First-principles data

1. α-Al2O3 (R-3c), Ga on Al's site next to a vacancy of Al, charge -2, spin 1/2, about C1 symmetry, nucleus: Al with 6 O at 1.90 to 1.94 Å, part of the defect, 3.79 Å from the atom with the most spin: HSE06 (remark: the isotropic part lacks core polarization) aluminum-27 A-tensor principal value closest to zero 0.36 MHz, intermediate-magnitude principal component of A(²⁷Al) -0.65 MHz, largest-magnitude principal value of the ²⁷Al hyperfine tensor -0.66 MHz
2. ordered Hf0.5Zr0.5O2 (Pc), Al_Zr-N_O, polar orthorhombic phase, Hf and Zr in alternate (001) planes, charge +3, spin 1/2, on the O site with 1 Hf and 2 Zr at a mean 2.11 Å, about C1 symmetry, nucleus: Al with 4 O at 1.79 to 1.90 Å, 1 N at 1.94 Å, 1 Hf at 2.92 Å and 1 Zr at 2.92 Å, part of the defect, 1.94 Å from the atom with the most spin: HSE06 (remark: the isotropic part lacks core polarization) aluminum-27 A-tensor principal value closest to zero 25.9 MHz, intermediate-magnitude principal component of A(²⁷Al) 26.5 MHz, largest-magnitude principal value of the ²⁷Al hyperfine tensor 41.9 MHz
3. 2H-AlN, Li_Al-Y_Al, charge -1, spin 1/2, about Cs symmetry, nucleus: Al with 4 N at 1.87 to 1.90 Å, 3.09 Å from the atom with the most spin: HSE06 (remark: the isotropic part lacks core polarization) aluminum-27 A-tensor principal value closest to zero 3.02 MHz, intermediate-magnitude principal component of A(²⁷Al) 3.04 MHz, largest-magnitude principal value of the ²⁷Al hyperfine tensor 4.24 MHz